Se-substituted InP (F-43m, 1.56% Se occupancy on the P site, 3.1×10²⁰ cm⁻³), periodic dopant array, charge state q = 0, cell fixed to the undoped r2SCAN+rVV10 lattice, no SOC; DFT-r2SCAN (remark: not checked against measurements); free-electron density normalized to the dopant density (n/N_dop) 1
monoclinic β-Ga2O3 (C2/m) with 2.78% of the O atoms replaced by Br (1.6×10²¹ cm⁻³), periodic array of neutral dopants, site beside 3 Ga (1 of them tetrahedral), at the undoped r2SCAN lattice, no spin-orbit coupling; DFT-r2SCAN (remark: not checked against measurements; forms that distort the whole host were lower); free-electron density normalized to the dopant density (n/N_dop) 1
bulk ZnO (P63mc) in which molybdenum occupies 2.78% of the zinc positions (impurity density 1.2×10²¹ cm⁻³), neutral dopants in a periodic supercell, lattice constants fixed at the undoped r2SCAN values, 3m site symmetry, without SOC; LAK on r2SCAN geometries (remark: not checked against measurements; one dopant per cell can't show mixed charge states); free-electron density normalized to the dopant density (n/N_dop) 2
Ia-3 phase of In2O3 with tungsten incorporated at 3.12% of its indium sites (9.5×10²⁰ dopants per cm³), neutral dopant in a periodic supercell, site coordinated by 6 O, undoped r2SCAN lattice parameters, site symmetry 2, without SOC; DFT-r2SCAN (remark: not checked against measurements; another form is close in energy, and other methods may prefer it; one dopant per cell can't show mixed charge states); free-electron density normalized to the dopant density (n/N_dop) 1